Computed values

Crystal & System & Theory & Remark & Initial-state zinc 1s core-electron binding energy minus its mean value in the film without defects [eV] & Initial-state zinc 1s core-electron binding energy minus that of the same atom without the defect [eV] \\
\hline
a-InGaZnO$_4$ (cooling rate 270 K/ps) & Zn atom (bonded to 3 O and 1 H; to 4 O without the defect; 1.76 Å from the defect) at an O vacancy holding one H (charge -1; as H on metal; the missing O was bonded to 1 In, 1 Ga and 2 Zn; nearest metals Zn at 1.8 Å, In at 2.0 Å, Ga at 2.2 Å, Zn at 2.3 Å and In at 3.4 Å) & r2SCAN & not checked against measurements; a learned potential made the glass; it may ionize in a larger cell; metals trap two of the electrons, and in HSE06 such forms are almost never as stable as charge +1; includes a lasting rearrangement of the glass; without the cell's charged background, about 0.2 eV higher per unit of positive charge; with the core hole its sign may differ & 0.39 & 0.05 \\